Calculated properties

- In3Ga2As5 [R3m, rhombohedral], +1.5% biaxial strain parallel to (0001): DFT (LDA) (remark: doubtful: the gap is so narrow that the bands may be crossed or inverted) theoretical minimum direct band gap 0.028 eV
- CsKZn2P2 [P-3m1, trigonal]: PET-OMat-S (machine-learned potential) elastic constant C44 12.94 GPa, Poisson's ratio (Hill) 0.232, aggregate compressional wave velocity V_P 4.199 km/s, speed of sound (shear waves, polycrystal) 2.481 km/s, Θ_D (elastic) 272.6 K